With r²SCAN with HSE06 band edges, we obtain for a substitutional tungsten impurity at the antimony site in Ba₄RhSbO₈ in Cmmm (under the most favorable growth conditions for the defect) (remark: further charges may be stable) a defect formation energy with EF halfway between the VBM and CBM of 0.00 eV.

With r²SCAN with HSE06 band edges, we obtain for a substitutional molybdenum impurity at the arsenic site in Ca₂BiO₂(AsO₄) in Cmc2₁ (under the most favorable growth conditions for the defect) a defect formation energy with EF halfway between the VBM and CBM of 0.49 eV.

Calculations on Nb on Ti's site in Zr3TiO8 in I-42m (in the growth that favours it most) with r²SCAN with HSE06 band edges (remark: further charges may be stable) yield a defect formation energy with EF halfway between the VBM and CBM of -1.01 eV.

Calculations on a substitutional niobium impurity at the tungsten site in WO₂Cl₂ in Pmc2₁ (host decomposition products as atomic reservoirs) with r²SCAN+rVV10 with HSE06 band edges yield a defect formation energy with EF halfway between the VBM and CBM of 1.74 eV.

With r²SCAN with HSE06 band edges, we obtain for a substitutional gadolinium impurity at the strontium site in Sr₆ScAl(BO₃)₆ in R-3 (under the most favorable growth conditions for the defect) a defect formation energy with EF halfway between the VBM and CBM of -0.04 eV.

Calculations on a substitutional gadolinium impurity at the cadmium site in CdZn₂Te₃ in Cc (under the most favorable growth conditions for the defect) with r²SCAN+rVV10 with HSE06 band edges (remark: further charges may be stable) yield a defect formation energy with EF halfway between the VBM and CBM of 1.52 eV.

Calculations on a substitutional antimony impurity at the tin site in ordered Sn₀.₇₅Ge₀.₂₅O₂ in Immm (2a site at x = 0, y = 0, z = 0, growth conditions giving the lowest defect formation energy) with r²SCAN with HSE06 band edges (remark: further charges may be stable) yield a defect formation energy with EF halfway between the VBM and CBM of -1.27 eV.

With r²SCAN+rVV10 with HSE06 band edges, we obtain for the germanium self-interstitial in PdGeS₃ in C2/m (under the most favorable growth conditions for the defect) (remark: further charges may be stable) a defect formation energy with EF halfway between the VBM and CBM of 1.62 eV.